Simulation summary

## aluminum orthovanadate (Cmcm, orthorhombic)
r2SCAN+D3(BJ)-ATM results
static ε<sub>r</sub>: 9.0

## Br3 Cl1 F4 K1 Rb3 (Amm2, orthorhombic)
r²SCAN results
static ε<sub>r</sub>: 8.2

## AlSb (P42/mnm)
PBEsol results
remark: doubtful
static ε<sub>r</sub>: 12.5
experiment: AlSb (F-43m): static permittivity = 11.21 (300 K, from infrared measurement)

## CsRb4F5 (C2/m)
r²SCAN results
static ε<sub>r</sub>: 6.6

## H1 La1 O1 (F-43m, cubic)
r²SCAN results
static ε<sub>r</sub>: 17.4

## zinc metagermanate ilmenite
r2SCAN+D3(BJ)-ATM results
static ε<sub>r</sub>: 13.8

## silver tetracyanoborate (P-43m, cubic), [001] axis strained uniaxially by -3%
PBEsol results
static ε<sub>r</sub>: 3.0

## LiNbO3-type zinc metastannate (R3c, rhombohedral), uniaxial [1-100] strain of +4.5%, laterally clamped
PBEsol results
remark: doubtful
static ε<sub>r</sub>: 20.4